orthorhombic Mg₃CuZn₂ (space group No. 65); r2SCAN; width of the photon-energy range with hyperbolic dispersion: 0.00 eV; mean interband ε″ (800–2500 nm): 49